Calculated properties

When rhombohedral SrCs2Se2O8 (No. 166) is calculated with MS0, the volume per atom is 18.3 Å³/atom.
We ran rev-vdW-DF2 on MnGeSe4 (P2/m) (spins alternating (010) planes) and found that its N(E) within ~0.4 eV of E_F is 0.453 states/eV per atom, its largest on-site spin moment is 2.631 μB and its E − E_FM (FM-initialized reference) is 43.75 meV per Mn atom.
We ran rSCAN on tetragonal AlCdRh4Sc2 (No. 123) and found that its N(E) within ~0.2 eV of E_F is 0.311 states/eV per atom.
We ran HISS+SOC on rhombohedral GaTi2C (No. 160) (uniaxial [1-100] strain of -1%) and found that its N(E) within ~0.2 eV of E_F is 0.215 states/eV per atom and its average Fermi velocity is 6.226 10⁵ m/s.
When orthorhombic RhW4MoTa6 (No. 44) is calculated with HSE06 hybrid DFT, the N(E) within ~0.4 eV of E_F is 0.445 states/eV per atom.
We ran r2SCAN meta-GGA on rhombohedral Co10MoAl (No. 148) (remark: doubtful: it includes the strain energy of another functional's geometry) and found that its formation energy from the elements is 0.05 eV/atom.
We ran N12 on monoclinic PdTeO3 (No. 11) (-1% biaxial strain parallel to (001)) and found that its calculated band gap E_g is 0.39 eV.
When monoclinic Cd2UP2O10 (No. 12) is calculated with PBEsol+U, the v_t (polycrystal) is 2.571 km s⁻¹ and the θ_D from elastic constants is 351.4 K.
When tetragonal VTaGe (No. 139) is calculated with DFT-LDA, the formation energy from the elements is -0.40 eV/atom.
When trigonal PtCo6Ge4 (No. 156) (-3% biaxial strain parallel to (0001)) is calculated with TASK, the net magnetization is 0.58 μB per atom.
We ran vdW-DF3-opt1 on trigonal GeAs4S7 (No. 164) and found that its volume per atom is 20.0 Å³/atom.
We ran DFT (PBEsol) on orthorhombic CrIn2TeO8 (No. 65) and found that its net magnetization is 0.17 μB per atom.
We ran r2SCAN meta-GGA on cubic Re3Ir (No. 221) and found that its polycrystalline shear modulus in the Voigt-Reuss-Hill approximation is 216.8 GPa, its Young's modulus (Voigt–Reuss–Hill average) is 551.0 GPa, its stiffness matrix element C11 is 586.0 GPa, its stiffness matrix element C12 is 306.8 GPa, its stiffness matrix element C44 is 291.3 GPa and its VRH Poisson's ratio is 0.270.
When InSbTe2 (P4/mmm) is calculated with DFT (PBEsol), the stiffness matrix element C12 is 58.96 GPa and the stiffness matrix element C44 is 9.39 GPa.
When monoclinic CrCu2Ag2Te4 (No. 12) is calculated with r2SCAN meta-GGA, the formation energy from the elements is -0.11 eV/atom.
We ran SCAN on Sn8S3Se4Te (P4/mmm) and found that its volume per atom is 26.7 Å³/atom.
We ran r2SCAN meta-GGA on MgIn2Se2S2 (C2) and found that its formation energy from the elements is -0.97 eV/atom.
We ran DFT (PBEsol) on Hf2W3Ni (C2) (at 8 GPa) and found that its calculated band gap E_g is 0.00 eV.
We ran DFT-LDA on WMo2Se6 (P-6m2) (remark: doubtful: it includes the strain energy of another functional's geometry) and found that its formation energy from the elements is -0.67 eV/atom.
When orthorhombic BiYLa2O4Te2 (No. 38) (uniaxial [010] strain of -1%) is calculated with DFT (PBEsol), the volume per atom is 20.3 Å³/atom.
When LiIrPb2O6 (R3) is calculated with HISS (remark: doubtful), the calculated minimum direct band gap is 0.741 eV.
We ran DFT (PBEsol) on RhPt2AlGa (Cmmm) (-1.2% biaxial strain in the (100) plane) and found that its N(E) within ~0.2 eV of E_F is 0.252 states/eV per atom, its energy relative to the unstrained structure is 3.853 meV atom⁻¹ and its ⟨σ_∥⟩ (tension positive) is -3.274 GPa.
When monoclinic Sr5BaO6 (No. 12) is calculated with r2SCAN meta-GGA, the formation energy from the elements is -2.96 eV/atom.
We ran MS-B86bl on cubic SnTi3 (No. 221) (+2.4% biaxial strain parallel to (110)) and found that its volume per atom is 18.6 Å³/atom.